{"formula": "Sr5NbV3O15", "sg": "P3m1", "xc": "hybrid DFT (HSE06)", "density [g/cm3]": 5.245, "⟨dNN⟩ [angstrom]": 1.985, "lattice parameter a [angstrom]": 5.485, "c-axis lattice parameter [angstrom]": 11.22, "mean interatomic distance between niobium and its 3 nearest neighbouring atoms [angstrom]": 1.925, "mean interatomic distance between vanadium and its 3 nearest neighbouring atoms [angstrom]": 1.718}